Formula	Symmetry	Theory	Result
Ni7GaAs2	#139	MACE-MPA-0 (machine-learned potential)	Voigt–Reuss–Hill shear modulus 50.26 GPa; Hill Young's modulus EH 136.8 GPa; C11 214.9 GPa; C12 122.1 GPa; C13 154.4 GPa; C33 191.3 GPa
WMo3VC5	Amm2	PET-OMat-S (machine-learned potential)	Voigt–Reuss–Hill shear modulus 212.1 GPa; Hill Young's modulus EH 527.5 GPa; Hill-averaged Poisson ratio 0.244; polycrystalline longitudinal sound velocity 8.124 km s⁻¹; transverse elastic wave velocity in the polycrystal 4.729 km s⁻¹; elastic-constant Debye temperature TD 720.2 K
Ag2HgSnSTe3	#9	PBEsol	Voigt–Reuss–Hill shear modulus 13.50 GPa; Hill Young's modulus EH 36.93 GPa; Hill-averaged Poisson ratio 0.368; polycrystalline longitudinal sound velocity 3.155 km s⁻¹; transverse elastic wave velocity in the polycrystal 1.442 km s⁻¹; elastic-constant Debye temperature TD 155.1 K
InAg2SnBi	C2/m	MACE-MPA-0 (machine-learned potential)	Voigt–Reuss–Hill shear modulus 8.40 GPa; Hill Young's modulus EH 23.64 GPa; Hill-averaged Poisson ratio 0.407; polycrystalline longitudinal sound velocity 2.540 km s⁻¹; transverse elastic wave velocity in the polycrystal 1.006 km s⁻¹; elastic-constant Debye temperature TD 114.1 K
WRh2Co	#63	MACE-MPA-0 (machine-learned potential)	Voigt–Reuss–Hill shear modulus 144.5 GPa; Hill Young's modulus EH 375.2 GPa; Hill-averaged Poisson ratio 0.298; polycrystalline longitudinal sound velocity 6.059 km s⁻¹; transverse elastic wave velocity in the polycrystal 3.248 km s⁻¹; elastic-constant Debye temperature TD 452.5 K
Al7As3P4	#160	SevenNet-l3i5 (machine-learned potential)	Voigt–Reuss–Hill shear modulus 36.58 GPa; Hill Young's modulus EH 94.76 GPa; C11 134.6 GPa; C12 53.58 GPa; C13 42.81 GPa; C33 146.1 GPa
SbAsTe3	#12	rVV10	Voigt–Reuss–Hill shear modulus 20.72 GPa; Hill Young's modulus EH 52.07 GPa; Hill-averaged Poisson ratio 0.256
ZrSnPtS6	P3m1	PET-MAD-S 1.6+D3(BJ) (machine-learned potential)	Voigt–Reuss–Hill shear modulus 28.23 GPa; Hill Young's modulus EH 70.01 GPa; C11 152.0 GPa; C12 40.43 GPa; C13 16.26 GPa; C33 41.03 GPa
ZrMo5	#65	PET-OMat-S (machine-learned potential)	Voigt–Reuss–Hill shear modulus 83.20 GPa; Hill Young's modulus EH 220.5 GPa; Hill-averaged Poisson ratio 0.325; polycrystalline longitudinal sound velocity 5.811 km s⁻¹; transverse elastic wave velocity in the polycrystal 2.957 km s⁻¹; elastic-constant Debye temperature TD 386.7 K
ZnSiSb2	#33	PET-OMAD-S (machine-learned potential)	Voigt–Reuss–Hill shear modulus 29.29 GPa; Hill Young's modulus EH 74.46 GPa; Hill-averaged Poisson ratio 0.271; polycrystalline longitudinal sound velocity 4.246 km s⁻¹; transverse elastic wave velocity in the polycrystal 2.379 km s⁻¹; elastic-constant Debye temperature TD 262.6 K
Sc2Ir4SnGe	#129	PBEsol	Voigt–Reuss–Hill shear modulus 90.30 GPa; Hill Young's modulus EH 236.9 GPa; C11 296.1 GPa; C12 179.4 GPa; C13 158.7 GPa; C33 305.6 GPa
Ta4RuCo7	#10	SevenNet-0 (machine-learned potential)	Voigt–Reuss–Hill shear modulus 52.96 GPa; Hill Young's modulus EH 146.7 GPa; Hill-averaged Poisson ratio 0.385; polycrystalline longitudinal sound velocity 4.650 km s⁻¹; transverse elastic wave velocity in the polycrystal 2.009 km s⁻¹; elastic-constant Debye temperature TD 287.0 K